Calculated properties

Calculations on Heusler TiNi₂Ga (Fm3̄m) with LDA yield a calculated bandgap of 0.0 eV.